## single gold adatom at an A-type step, with its square microfacet, on Ir(111)
transition-state theory on PBEsol with r2SCAN+rVV10's prefactor results
remark: the same calculation in r2SCAN+rVV10 missed its lab check on barriers
rate per path of descending the step by a hop (25 °C): 2.4e+10 s⁻¹